Simulation summary

When the CsCl-type RuAl(110) / CsCl-type IrAl(110) junction (listed from the bottom up, strained by up to 0.2%, close-packed rows parallel) is calculated with DFT-r2SCAN (remark: an idealized interface), the net charge per unit area of the bottom RuAl from Bader analysis is -0.1 e/nm² and the net Bader charge per area of the upper IrAl is 0.1 e/nm². When the surface reaction Co(PF3)2_ads → Co(PF3)_ads + PF3_ads on CoSi2(111), Si termination is calculated with r²SCAN+rVV10//rev-vdW-DF2 (remark: this method puts whole depositions too far uphill), the reaction energy for separately adsorbed reactants and products is -0.80 eV.